First-principles data

Task: estimate the PBEsol result for alpha-quartz SiO2 (space group P3221, No. 154) (+3% uniaxial strain along [1-100]).
Answer: strain energy E_s 1.917 meV atom⁻¹ and uniaxial tensile stress (negative in compression) 1.911 GPa